Simulation summary

crystal, space group, method, theoretical VBM–CBM gap [eV]
K3NiH5, P4/mbm, HSE06, 3.96
Rh2NiY2, "Immm, #71", r²SCAN, 0.00
ThNiF6, "Fm-3m, #225", r2SCAN+U, 5.57
Cu3NiO9P2, "P2_1/c, #14", HSE06, 3.58